Calculated properties

Q: What does DFT-r2SCAN give for the (001) surface plane of Ba<sub>4</sub>RhPdAg<sub>2</sub> in Pm?
A: The surface energy is 0.30 J/m2.